First-principles data

According to r2SCAN, a Zn atom (bonded to 4 O; 3.54 Å from the defect) at interstitial H (charge +1; as a hydroxyl; nearest metals Ga at 2.5 Å, Zn at 2.6 Å, Ga at 3.2 Å, Zn at 3.3 Å and Ga at 3.3 Å) in amorphous GaZnO_x (Ga/Zn = 2/1) (remark: not checked against measurements; a learned potential made the glass; includes a lasting rearrangement of the glass; without the cell's charged background, about 0.2 eV higher per unit of positive charge; with the core hole its sign may differ) has an initial-state Zn 1s binding-energy shift (relative to its element's mean in the defect-free film) of 0.91 eV and an initial-state Zn 1s binding-energy shift (relative to the same atom without the defect) of 0.00 eV.

According to rev-vdW-DF2, SiH/Mo$_{3}$Si(110) (Si-terminated, Si precoverage 14.8 nm⁻²) (1.35 nm² cell) (remark: this method missed its lab check on clean surfaces; an adsorbed state may be short-lived; the layer has a lower arrangement that the search missed) has a formation energy (against SiH4(g) and H2(g)) of 0.01 eV and a change in adsorption energy from the clean surface (positive if weaker) of 0.69 eV.